compound & system & theory & remark & transition level below conduction band (+1/-1, between each charge's most stable site, counting only the hydride at -1) [eV] & transition level below conduction band (+1/-1, between each charge's most stable site) [eV] \\
\hline
H_i in amorphous InGaZnO$_4$ with a low mass density of 5.53 g/cm³ & N = 168 atoms, sample 2 & HSE06 (relaxed in HSE06) & a learned potential made the glass; not checked against measurements; the RPA puts such levels lower in energy & -0.84 & -0.54 \\